We ran TASK on InY2La [P4/mmm] and found that its density of states within about 0.2 eV of the Fermi level is 0.878 states/eV per atom and its mean Fermi velocity is 3.472 10⁵ m/s.
When ZnPd3 [Pm-3m] (-0.75% (001) biaxial strain) is calculated with LDA (VWN), the density of states within about 0.2 eV of the Fermi level is 1.044 states/eV per atom and the mean Fermi velocity is 3.544 10⁵ m/s.
When NiFeLaSi2 [I-4m2] is calculated with DFT-HSE06, the density of states within about 0.2 eV of the Fermi level is 0.271 states/eV per atom, the shear modulus (Hill average) is 95.85 GPa, the Young's modulus (Hill average) is 230.1 GPa, the elastic constant C11 is 271.8 GPa, the elastic constant C12 is 68.24 GPa and the elastic constant C13 is 87.73 GPa.
We ran PBEsol+D3(BJ) on LuCuGe [P63/mmc] and found that its density of states within about 0.2 eV of the Fermi level is 0.318 states/eV per atom.